DFT results

[DFT-HSE06] Co2GeMn2SnTi2 (P-4m2): enthalpy of mixing ΔH_mix from the F-43m end members TiMnCoGe and TiMnCoSn = 21.04 meV per atom
[DFT-r2SCAN] Al5AsGaP5 (Pm): unit-cell edge length a = 6.744 angstrom, lattice parameter b = 3.894 angstrom, c-axis lattice parameter = 9.539 angstrom
[DFT-r2SCAN] ScTa2Ru (Immm), (010) surface, 9.0 Å film: average distance from each atom to its closest neighbor = 2.669 angstrom, slab thickness between the outermost nuclei = 6.805 angstrom, separation of the closest pair of atoms = 2.590 angstrom
[DFT-HSE06] ScCrO4 (scandium chromium oxide) (I41/amd), W-on-Cr substitution, 1 out of 6 (remark: doubtful: the cell isn't fully relaxed): mean density of states in a window of roughly ±0.4 eV centred on E_F = 0.001 states/eV per atom, net spin magnetic moment per cell = 6 Bohr magnetons, largest on-site spin moment = 1.602 Bohr magnetons
[optB88-vdW] Mg5In2Ga intermetallic (I4/mmm), (100) face, slab thickness = 8.9 Å (remark: doubtful: it includes the strain energy of another functional's geometry): surface formation energy = 0.67 J/m²
[r2SCAN-L] Pd5CuGa6 intermetallic (C2/m), neutral Cu-on-Pd antisite defect (site 3 of 3), cell size N_atoms = 36 (remark: doubtful: the average over energy may be far from the value at the Fermi level itself, and can even change the other way): mean density of states in a window of roughly ±0.4 eV centred on E_F = 0.287 states/eV per atom
[GAM] PrZn3P3 (praseodymium zinc phosphide) (P63/mmc), Ga-on-Zn substitution (3-fold site), 1 out of 18: mean density of states in a window of roughly ±0.4 eV centred on E_F = 0.877 states/eV per atom, spin polarisation in the vicinity of the Fermi level = 95.60 %, net spin magnetic moment per cell = 13.12 Bohr magnetons, largest on-site spin moment = 2.180 Bohr magnetons
[DFT-r2SCAN] Y2Ni3TiGe4 (yttrium nickel titanium germanide) (C222): mean density of states in a window of roughly ±0.4 eV centred on E_F = 0.458 states/eV per atom